Computed values

With r2SCAN, we obtain for Sn on Si's site near the interface of SiO2 on Si0.75Ge0.25(001) strained to Si (1.1 Å into the amorphous SiO2 from interface 1, at a site bonded to 4 O) (remark: one site in one model; a metastable level in HSE06; the same calculation in HSE06 missed its lab check) a thermodynamic charge transition level ε(-1/-2) referenced to the Si0.75Ge0.25 valence band maximum of 0.34 eV.